[r²SCAN] Br1 La1 Li1 N1 (R3m): hole effective mass (harmonic mean over directions) = 1.157 m_e
[r²SCAN] Sr2ZnO3 (Immm): hole effective mass (harmonic mean over directions) = 1.716 m_e
[MS2] As1 Nb1 Ru1 (F-43m): hole effective mass (harmonic mean over directions) = 0.619 m_e
[vdW-DF2] MgTa2O6 (C2/m) (remark: doubtful): hole effective mass (harmonic mean over directions) = 2.792 m_e
[r²SCAN] Br1 Cl2 I3 In2 Mg2 (Fmmm): hole effective mass (harmonic mean over directions) = 0.499 m_e, frequency of the highest optical mode at Γ in the computed cell = 346.5 1/cm
[HSE06] Ge1 In4 S2 Sn1 (I-4): hole effective mass (harmonic mean over directions) = 0.835 m_e, ΔH_mix relative to In2SnS (I-42d) and In2GeS (I-42d) = 6.747 meV/atom
[mBEEF] Cl1 I1 O2 Sc2 (P4mm): hole effective mass (harmonic mean over directions) = 0.632 m_e
[PBEsol] CdAl2O4 (Pnma) (remark: doubtful): hole effective mass (harmonic mean over directions) = 3.358 m_e
[LAK] Hg1 Pb3 S2 Te2 (P3m1) (remark: doubtful: the gap is so narrow that the bands may be inverted): hole effective mass (harmonic mean over directions) = 0.958 m_e
[rVV10] H1 I2 Tl1 (C2/c): hole effective mass (harmonic mean over directions) = 0.824 m_e, G_VRH = 3.08 GPa, E_Hill = 8.61 GPa, Poisson's ratio (Voigt–Reuss–Hill average) = 0.397
[r²SCAN] Al2 Ga1 In3 Sb6 (P-4m2): hole effective mass (harmonic mean over directions) = 0.094 m_e
[r2SCAN+D3(BJ)] thallium niobate (R3m): hole effective mass (harmonic mean over directions) = 0.520 m_e